Calculated properties

Crystal	Space group	Case	lab value	Functional	Result
triclinic TlNiF6	P-1, No. 2	-	-	PBE+U	largest local moment 1.08 Bohr magnetons; μ_0M 0.10 T; energy gain of the FM state over the most stable alternative spin configuration 1 meV per magnetic atom
LuNiP	Pnma	-	-	r2SCAN meta-GGA	cell volume per atom 15.0 Å^3/atom
anti-K2NiF4-type Ba4Sb2O	-	-	-	DD-r2SCANH with spin-orbit coupling	DD-r²SCANH direct–fundamental gap difference E_g,dir − E_g 0.00 eV
rhombohedral PbSnSe2	R-3m, No. 166	-	-	r2SCAN meta-GGA	crystallographic density D_x 7.07 g/cm^3; energy relative to competing phases 28 meV per atom; cohesive energy of the solid 3.32 eV per atom
triclinic Mg2Hg4Si3Te11	P1, No. 1	-	-	r2SCAN meta-GGA	magnetic moment 0.00 μ_B/atom
orthorhombic BeSiN2	Pna2_1, No. 33	-	-	HSE06 hybrid DFT	magnetic moment 0.00 μ_B/atom
rhombohedral MgAl2GeO6	R3, No. 146	-	-	r2SCAN meta-GGA	formation energy from the elements -2.80 eV per atom
orthorhombic Gd2BeO4	Cmc2_1, No. 36	-	-	r2SCAN meta-GGA	magnetic moment 0.00 μ_B/atom
TaMoC2	R-3m	-	-	r2SCAN meta-GGA	formation energy from the elements -0.27 eV per atom
Sb2S3	P21/m	-	Sb2S3 (Pnma): cohesive energy 3.12 eV per atom (heats of formation); Sb2S3 (stibnite, Pnma): density 4.6276 g/cm³ (298 K, X-ray diffraction)	r2SCAN+rVV10	crystallographic density D_x 4.31 g/cm^3; cohesive energy of the solid 3.25 eV per atom
ZrRhAs	F-43m	wavelength: 10600	-	crystal optics for second-harmonic generation (r2SCAN's bands, shifted to HSE06's gap)	birefringence at 10600 nm 0.000
cubic EuBi3	Pm-3m, No. 221	-	-	r2SCAN meta-GGA	calculated band gap 0.00 eV
alpha-MgSO4	-	-	-	DD-RSH-CAM	calculated DD-RSH-CAM minimum direct gap minus fundamental gap 0.10 eV
orthorhombic Cs2ThBi2	Ibam, No. 72	-	-	r2SCAN+rVV10	crystallographic density D_x 5.60 g/cm^3; energy relative to competing phases 138 meV per atom; cohesive energy of the solid 3.13 eV per atom
Pr2MoO6	I41/acd	temperature: 1600	-	PET-OMat corrected by r2SCAN, by classical dynamics	mean linear thermal expansion coefficient from 300 to 1600 K by molecular dynamics with a DFT-corrected potential 13.9 ×10⁻⁶ K⁻¹
monoclinic BeW3N6	Pm, No. 6	-	-	r2SCAN meta-GGA	bulk elastic modulus 327 GPa